Mg4Sc5Ti3S16 (R-3m) was studied in r²SCAN (remark: the magnetic order is undecided), where its net spin moment equals 0.11 μB per atom. Within r²SCAN, LiSi3N4 (Cm) is found to have a net spin moment of 0.00 μB per atom. CaZnHf2N4 (Pm, #6) was studied in r²SCAN, where its calculated smallest direct gap equals 1.55 eV. Within r²SCAN, Pr2IrPt3 (P4332, #212) (remark: 4f moments left out) is found to have a net spin moment of 0.00 μB per atom. NaCa6Ni3O12 (R32, #155) was studied in r²SCAN, where its atomic volume equals 11.4 Å3/atom. Within r²SCAN, PtSiS (Pca21, #29) is found to have a bulk modulus of 156 GPa. Within r²SCAN, ScIn5O4 (R-3m, #166) is found to have a net spin moment of 0.00 μB per atom. Rb4MnCl6 (R-3c, #167) was studied in r²SCAN+U+rVV10, where its bulk modulus equals 20 GPa. K3LiMgTi4Te9 (P3m1) (double counting: fixed, kelvin: 600) was studied in PBEsol+DMFT at 600 K with a fixed double counting, paramagnetic, where its band gap of the paramagnetic state from DMFT equals 0.0 eV, its DMFT quasiparticle mass enhancement m*/mb equals 2.00, its coefficient of the T-linear electronic heat capacity per formula unit in DMFT equals 125.1 mJ/(mol K²), its largest dynamically screened local magnetic moment along a single axis in the paramagnetic phase (DMFT) equals 0.85 μB and its largest single-axis instantaneous local moment from dynamical mean-field theory equals 1.68 μB. Within r²SCAN, Co2Al2Si (P-4c2, #116) is found to have a mass per unit volume of 5.37 g/cm3, an energy relative to competing phases of 184 meV per atom, a cohesive energy Ec of 4.55 eV per atom and a density of states at the Fermi level of 0.27 per eV per atom. Within diffusion Monte Carlo on cohesion (with LDA's fixed nodes, against r²SCAN+rVV10), As2Te2Se (R-3m, #166) is found to have a diffusion Monte Carlo correction to the cohesive energy of -0.20 eV per atom. an Ag5(BF4)2F4(001) slab (P-1, #2) was studied in r²SCAN, where its surface energy σ equals 0.22 J/m^2. Within a study of an altermagnet's splitting in HSE06 (with r²SCAN+rVV10's k-mesh correction), Mn3Te2Cl4 (P21/c, #14) (remark: from a coarse k-mesh) is found to have an average altermagnetic spin splitting (HSE06) of 0.041 eV. TaNS (Pmmn) was studied in r²SCAN, where its mass per unit volume equals 6.97 g/cm3, its energy relative to competing phases equals 52 meV per atom and its cohesive energy Ec equals 6.41 eV per atom. Within r²SCAN, Ba2Fe3PdAs4 (P42/mcm) is found to have a net spin moment of 0.23 μB per atom. Within r²SCAN+rVV10, Nb2Ni3P4 (P-3m1, #164) is found to have a mass per unit volume of 6.51 g/cm3, an energy relative to competing phases of 37 meV per atom, a cohesive energy Ec of 5.48 eV per atom and a density of states at the Fermi level of 0.57 per eV per atom.